{"formula": "NaScS2", "sg": "R-3m", "case": "carriers: holes", "xc": "PBEsol, with the gap widened to HSE06's", "ion-clamped dielectric constant (Eg increased to the HSE06 value)": 5.3, "static dielectric constant with the band gap corrected to the HSE06 value": 16.7}
{"formula": "GaCsH3", "sg": "No. 12", "xc": "r2SCAN+rVV10", "atomic volume [Å3/atom]": 22}
{"formula": "NaLi3F4", "sg": "R-3m", "xc": "r2SCAN", "enthalpy of formation [eV per atom]": -3.1}
{"formula": "MgSc3Hf4N8", "sg": "R-3m", "xc": "r2SCAN, from the optical spectrum", "Drude plasma frequency [eV]": 5.85}
{"formula": "Ga4P3SCl", "sg": "No. 62", "xc": "r2SCAN+D4", "enthalpy of formation [eV per atom]": -0.7}
{"formula": "PtBa2H2S", "sg": "No. 187", "xc": "r2SCAN", "net magnetic moment μ [μB per atom]": 0.0}
{"formula": "SnNbTa", "sg": "No. 62", "xc": "r2SCAN", "atomic volume [Å3/atom]": 19}
{"formula": "Cr2ScKO8", "sg": "No. 147", "xc": "r2SCAN", "atomic volume [Å3/atom]": 16}